First-principles data

Ruthenium at an interstitial site in MgZnSe₂ in P-4m2 (an ordered alloy, with the pure elements as reservoirs) was studied in hybrid DFT (HSE06) (remark: a lower state may be missing; a hybrid suits this metal reservoir poorly; not checked against measurements), where its defect formation enthalpy with the Fermi energy at midgap equals 2.62 eV, its favored charge state for the Fermi level at the gap center equals 1 e, its formation energy (charge +2, Fermi level at VBM) equals -0.03 eV, its formation energy (charge +1, Fermi level at VBM) equals 1.15 eV and its formation energy (charge 0, Fermi level at VBM) equals 3.13 eV. Within rev-vdW-DF2 with HSE06 band edges, substitutional bromine on the oxygen site in antiferroelectric PbZrO₃ (on the 4f site with 2 Zr neighbours at a mean 2.05 Å, with the pure elements as reservoirs) (remark: a lower state may be missing; not converged with the cell's size; not checked against measurements) is found to have a defect formation enthalpy with the Fermi energy at midgap of 3.44 eV and a favored charge state for the Fermi level at the gap center of 1 e. Within rev-vdW-DF2 with HSE06 band edges, Sn on Se's site in MgZn3Se4 in P-43m (an ordered alloy, with the pure elements as reservoirs) (remark: not checked against measurements) is found to have a defect formation enthalpy with the Fermi energy at midgap of 3.96 eV and a favored charge state for the Fermi level at the gap center of 0.00 e. Within hybrid DFT (HSE06), substitutional platinum on the zinc site in MgZnO₂ in Pmc2₁ (an ordered alloy, with the pure elements as reservoirs) (remark: a hybrid suits this metal reservoir poorly; not checked against measurements) is found to have a defect formation enthalpy with the Fermi energy at midgap of 4.73 eV, a favored charge state for the Fermi level at the gap center of 1 e, a formation energy (charge +2, Fermi level at VBM) of 1.84 eV, a formation energy (charge +1, Fermi level at VBM) of 2.80 eV, a formation energy (charge 0, Fermi level at VBM) of 5.25 eV and a formation energy (charge -1, Fermi level at VBM) of 8.26 eV. Carbon at an interstitial site in galena (PbS) in Fm-3m (in the growth that favours it most, with chemical potentials relative to the elements of 0 eV for C) was studied in r2SCAN+rVV10 with HSE06 band edges (remark: a lower state may be missing; not checked against measurements), where its defect formation enthalpy with the Fermi energy at midgap equals 4.42 eV. Be on In's site in InAl3As4 in P-43m (an ordered alloy, with the pure elements as reservoirs) was studied in r2SCAN with HSE06 band edges (remark: not checked against measurements), where its defect formation enthalpy with the Fermi energy at midgap equals 0.32 eV and its favored charge state for the Fermi level at the gap center equals -1 e. Interstitial Pt in alpha-GeTe in R3m (with the pure elements as reservoirs) was studied in hybrid DFT (HSE06) (remark: a lower state may be missing; a hybrid suits this metal reservoir poorly; not checked against measurements), where its defect formation enthalpy with the Fermi energy at midgap equals 0.35 eV and its formation energy (charge 0, Fermi level at VBM) equals 0.35 eV. Interstitial Ag in zinc-blende GaP in F-43m (with the pure elements as reservoirs) was studied in r2SCAN with HSE06 band edges (remark: a lower state may be missing; not checked against measurements), where its defect formation enthalpy with the Fermi energy at midgap equals 2.79 eV and its favored charge state for the Fermi level at the gap center equals 1 e.